Zr substituting for La in La2HfO5 [Cmcm] (1-in-8 replacement) was studied in r2SCAN, where its net μ_spin per cell equals 1 μ_B and its largest local magnetic moment (spin contribution) equals 0.045 μ_B.

Hg substituting for Ga (site 1 of 3) in monoclinic gallium telluride [C2/m] (doped with 5.56% mercury) was studied in LDA (remark: doubtful), where its net μ_spin per cell equals 0.000 μ_B and its largest local magnetic moment (spin contribution) equals 0.000 μ_B.

A neutral Al-site vacancy (site 1 of 3) in Ga3Al3N2P4 [Pm] (cell size N_atoms = 24) was studied in MN15-L (remark: doubtful: the moment doesn't fit the electron count, so bands are partly filled on this k-mesh), where its net μ_spin per cell equals 1.889 μ_B and its largest local magnetic moment (spin contribution) equals 0.309 μ_B.

Within r2SCAN+rVV10, Ge substituting for Mo in orthorhombic molybdenum trioxide (doped with 25% germanium) is found to have a net μ_spin per cell of 2 μ_B and a largest local magnetic moment (spin contribution) of 0.829 μ_B.

Within PBEsol, Zn substituting for B (site 2 of 2) in calcium tetraborate (CaB4O7) [Pmn2_1] (1-in-16 replacement) is found to have a net μ_spin per cell of 1 μ_B and a largest local magnetic moment (spin contribution) of 0.174 μ_B.

Within r2SCAN+rVV10, Fe substituting for W in WMoNi2 [P4/mmm] (1-in-8 replacement) (remark: doubtful) is found to have a net μ_spin per cell of 5.458 μ_B.

Ga substituting for Ni in H2NiC2N4 [Pnnm] (1 in 4) was studied in PBEsol, where its net μ_spin per cell equals 5 μ_B and its largest local magnetic moment (spin contribution) equals 1.333 μ_B.

Within r2SCAN+rVV10, Ru substituting for Ca in CaWO4 [I41/a] (1 in 8) is found to have a net μ_spin per cell of 4 μ_B and a largest local magnetic moment (spin contribution) of 3.178 μ_B.

Within r2SCAN+rVV10, a neutral O-site vacancy (next to 2 Fe and 1 Zr) in Fe2ZrO5 [Cmcm] (cell size N_atoms = 48) (remark: doubtful: the moment doesn't fit the electron count, so bands are partly filled on this k-mesh) is found to have a net μ_spin per cell of 0.861 μ_B and a largest local magnetic moment (spin contribution) of 3.972 μ_B.

Ge substituting for Ga (site 2 of 4) in Ga2SeS [P-6m2] (1-in-24 replacement) was studied in rVV10 (remark: doubtful), where its net μ_spin per cell equals 0.250 μ_B and its largest local magnetic moment (spin contribution) equals 0.040 μ_B.

Within TASK, Br substituting for Se (4-fold site) in CaCr2Se4 [P2/m] (1-in-16 replacement) is found to have a net μ_spin per cell of 25 μ_B and a largest local magnetic moment (spin contribution) of 3.436 μ_B.

A neutral Br-site vacancy (site 1 of 2) in CsSnFBr2 [P-1] (cell size N_atoms = 30) was studied in r2SCAN+rVV10, where its net μ_spin per cell equals 1 μ_B and its largest local magnetic moment (spin contribution) equals 0.088 μ_B.

Within r2SCAN, Mg substituting for Al in Cu2InAlO4 [Imm2] (1 in 4) is found to have a net μ_spin per cell of 1 μ_B and a largest local magnetic moment (spin contribution) of 0.137 μ_B.

A neutral Cl-site vacancy in LuSb2O4Cl [P4/mmm] (cell size N_atoms = 32) was studied in r2SCAN+D3(BJ) (remark: doubtful), where its net μ_spin per cell equals 0.065 μ_B and its largest local magnetic moment (spin contribution) equals 0.002 μ_B.

A neutral Zn-site vacancy in Zn2Cr3GaSe8 [R-3m] (cell size N_atoms = 28) was studied in TM (remark: not the ground state; doubtful: the moment doesn't fit the electron count, so bands are partly filled on this k-mesh), where its net μ_spin per cell equals 16.41 μ_B and its largest local magnetic moment (spin contribution) equals 2.946 μ_B.

U2SiGeO7N [P1] (two solute atoms far from each other) was studied in PBEsol+U+D3(BJ), where its net μ_spin per cell equals 6 μ_B and its largest local magnetic moment (spin contribution) equals 1.565 μ_B.

Mn substituting for Nb (3-fold site) in hexagonal perovskite Ba5Nb4O15 (1-in-4 replacement) was studied in SCAN, where its net μ_spin per cell equals 2 μ_B and its largest local magnetic moment (spin contribution) equals 1.972 μ_B.

Within GAM, Hf substituting for Bi (6-fold site) in ScBi3O6 [P2_1/c] (1-in-12 replacement) is found to have a net μ_spin per cell of 1 μ_B and a largest local magnetic moment (spin contribution) of 0.379 μ_B.

A neutral Te vacancy (site 4 of 4) in Mo2VReTe8 [Imm2] (24-atom cell) was studied in r2SCAN (remark: doubtful: the moment doesn't fit the electron count, so bands are partly filled on this k-mesh), where its net μ_spin per cell equals 1.5 μ_B and its largest local magnetic moment (spin contribution) equals 1.715 μ_B.

Ta substituting for Mg in MgB4 [Pnma] (1 in 8) was studied in OFR2, where its net μ_spin per cell equals 0.925 μ_B and its largest local magnetic moment (spin contribution) equals 0.438 μ_B.

Sr substituting for Rb (12-fold site) in Rb3CrH6 [Fm-3m] (1-in-12 replacement) was studied in PBEsol (remark: doubtful), where its net μ_spin per cell equals 11 μ_B.

Within PBEsol, Bi substituting for S in Ga2S2Te [I4_1md] (1-in-16 replacement) is found to have a net μ_spin per cell of 1 μ_B and a largest local magnetic moment (spin contribution) of 0.117 μ_B.

Within r2SCAN+D4, a neutral Zn-site vacancy (site 2 of 4) in Zn7SSe6 [Imm2] (cell size N_atoms = 28) (remark: doubtful) is found to have a net μ_spin per cell of 0.272 μ_B and a largest local magnetic moment (spin contribution) of 0.097 μ_B.

Rb substituting for Ba in Ba2LaFeO6 [Fm-3m] (1-in-8 replacement) was studied in r2SCAN+rVV10 (remark: not the ground state), where its net μ_spin per cell equals 13 μ_B and its largest local magnetic moment (spin contribution) equals 2.513 μ_B.

Cs substituting for K in K2LiNiF6 [Fm-3m] (1 in 6) was studied in HISS, where its net μ_spin per cell equals 3 μ_B and its largest local magnetic moment (spin contribution) equals 0.862 μ_B.

Se substituting for B in hexagonal magnesium boron nitride (doped with 25% selenium) was studied in LDA (remark: doubtful), where its net μ_spin per cell equals 0.040 μ_B and its largest local magnetic moment (spin contribution) equals 0.009 μ_B.

Fe substituting for Pt (site 5 of 7) in Pt7Ag5 [Cm] (1-in-21 replacement) was studied in HSE06 (remark: doubtful), where its net μ_spin per cell equals 10.02 μ_B.

Within WC, a neutral As-site vacancy in Al5P3As2 [C2] (cell size N_atoms = 30) is found to have a net μ_spin per cell of 0.988 μ_B and a largest local magnetic moment (spin contribution) of 0.051 μ_B.

A neutral Se vacancy (site 2 of 2) in CsRbY2Se4 [P-6m2] (32-atom cell) was studied in r2SCAN, where its net μ_spin per cell equals 0.000 μ_B and its largest local magnetic moment (spin contribution) equals 0.000 μ_B.

A neutral Ge-site vacancy (site 2 of 2) in Ti2Pt2GeSi [R3m] (cell size N_atoms = 48) was studied in PBEsol (remark: doubtful), where its net μ_spin per cell equals 0.200 μ_B and its largest local magnetic moment (spin contribution) equals 0.036 μ_B.

A neutral Zr-site vacancy in ZrVPt6 [P4/mmm] (cell size N_atoms = 32) was studied in r2SCAN+D3(BJ) (remark: doubtful), where its net μ_spin per cell equals 4.579 μ_B.

A neutral Zn vacancy (site 1 of 2) in CdZnS2 [Pmm2] (24-atom cell) was studied in TASK (remark: doubtful: the moment doesn't fit the electron count, so bands are partly filled on this k-mesh), where its net μ_spin per cell equals 1.556 μ_B and its largest local magnetic moment (spin contribution) equals 0.267 μ_B.